First-principles data

According to r²SCAN, Al1 Au6 Ba2 Zn1 [R3̄m] has a 11 component of the elastic stiffness tensor in Voigt notation of 105 GPa, a 12 component of the elastic stiffness tensor in Voigt notation of 56.1 GPa, a 13 component of the elastic stiffness tensor in Voigt notation of 53.8 GPa, a 33 component of the elastic stiffness tensor in Voigt notation of 86.8 GPa, a 44 component of the elastic stiffness tensor in Voigt notation of 16.9 GPa and a 14 component of the elastic stiffness tensor in Voigt notation of -10.3 GPa.
At the r²SCAN level, Al1 Fe2 Ni8 [C2/m] shows a 46 component of the elastic stiffness tensor in Voigt notation of 2.7 GPa.
At the r²SCAN level, Ge3 Mg5 [I4/mcm] shows a 11 component of the elastic stiffness tensor in Voigt notation of 95.6 GPa, a 12 component of the elastic stiffness tensor in Voigt notation of 57.6 GPa, a 13 component of the elastic stiffness tensor in Voigt notation of 31.3 GPa, a 33 component of the elastic stiffness tensor in Voigt notation of 74.7 GPa, a 44 component of the elastic stiffness tensor in Voigt notation of 13.9 GPa and a 66 component of the elastic stiffness tensor in Voigt notation of 46.6 GPa.
According to r²SCAN, Si1 Ti1 V1 [I4/mmm] has a 11 component of the elastic stiffness tensor in Voigt notation of 197 GPa, a 12 component of the elastic stiffness tensor in Voigt notation of 189 GPa, a 13 component of the elastic stiffness tensor in Voigt notation of 96.6 GPa, a 33 component of the elastic stiffness tensor in Voigt notation of 356 GPa, a 44 component of the elastic stiffness tensor in Voigt notation of 99.0 GPa and a 66 component of the elastic stiffness tensor in Voigt notation of 168 GPa.
According to r2SCAN+U, Co1 O4 Ta1 [P2/c] has a 46 component of the elastic stiffness tensor in Voigt notation of 21.3 GPa.
According to r²SCAN, Rh1 Ru3 Zr4 [Pmmm] has a 11 component of the elastic stiffness tensor in Voigt notation of 305 GPa, a 12 component of the elastic stiffness tensor in Voigt notation of 129 GPa, a 13 component of the elastic stiffness tensor in Voigt notation of 128 GPa, a 22 component of the elastic stiffness tensor in Voigt notation of 278 GPa, a 23 component of the elastic stiffness tensor in Voigt notation of 155 GPa and a 33 component of the elastic stiffness tensor in Voigt notation of 279 GPa.
According to r²SCAN, NiB4 [Cm] has a 44 component of the elastic stiffness tensor in Voigt notation of 140 GPa, a 55 component of the elastic stiffness tensor in Voigt notation of 37.8 GPa, a 66 component of the elastic stiffness tensor in Voigt notation of 161 GPa, a 15 component of the elastic stiffness tensor in Voigt notation of 27.0 GPa, a 25 component of the elastic stiffness tensor in Voigt notation of 20.3 GPa and a 35 component of the elastic stiffness tensor in Voigt notation of 88.0 GPa.
According to r²SCAN, Ga1 La1 Sn1 Y1 [Amm2] has a 11 component of the elastic stiffness tensor in Voigt notation of 122 GPa, a 12 component of the elastic stiffness tensor in Voigt notation of 43.5 GPa, a 13 component of the elastic stiffness tensor in Voigt notation of 24.6 GPa, a 22 component of the elastic stiffness tensor in Voigt notation of 104 GPa, a 23 component of the elastic stiffness tensor in Voigt notation of 40.1 GPa and a 33 component of the elastic stiffness tensor in Voigt notation of 133 GPa.